Simulation summary

Compound, Symmetry, Method, Average volume per atom [Å^3/atom]
SrBi6S4, R-3m, DFT-r2SCAN, 30.6